First-principles data

Formula	System	Theory	Remark	IR intensity per cell with the field normal to the surface [km/mol]
hydroxylated (101) face of α-cristobalite SiO2 with 4.9 OH nm⁻² present as single silanols	band of the Si-O stretch of OH bonded to Si (the lower in wavenumber of 2 such; one mode per cell) at the reacting site before the step O-Mo(NMe2)3* → O-MoH(NMe2)2* + MeN=CH2 (earlier: Mo(NMe2)4 binds at O-H and loses NMe2 as HNMe2), 1.6 nm² surface cell	DFT-PBEsol	not checked against measurements	19